Calculated properties

## Hf3NbO8 [Cmmm], ε = +2% along [001], all other strain components zero
r²SCAN+D3(BJ)-ATM results
remark: doubtful: a missing or small moment may come from starting with too little spin, or none
density of states N(E) averaged over approximately E_F ± 0.4 eV: 0.407 states/eV per atom

## Ga2AlNAs2 [P3m1]
BEEF-vdW results
density of states N(E) averaged over approximately E_F ± 0.4 eV: 0.106 states/eV per atom

## Pt5SSe4Te5 [P3m1], +1% equibiaxial strain in (0001), other strain components zero
HSE06+D3(BJ) results
density of states N(E) averaged over approximately E_F ± 0.4 eV: 0.309 states/eV per atom

## FePd2Au [P4/mmm], up-up-down magnetic order
r2SCAN results
density of states N(E) averaged over approximately E_F ± 0.4 eV: 0.631 states/eV per atom
degree of spin polarisation around E_F: -16.49 %
largest local magnetic moment (spin contribution): 3.512 μB
total energy with respect to the ferromagnetically initialised state: 103.2 meV per Fe atom